Simulation summary

Q: What does r2SCAN+D3(BJ) give for MgO4Sn3 [I4mm, #107] (+2.4% shear strain between [110] and [001])?
A: The hole mass (harmonic mean over directions) is 0.931 m_e, the energy relative to the unstrained cell is 0.553 meV/atom and the shear stress is 0.428 GPa.

Q: What does LDA give for MoSe4Te2W2 [P3m1, #156]?
A: The hole mass (harmonic mean over directions) is 0.677 m_e.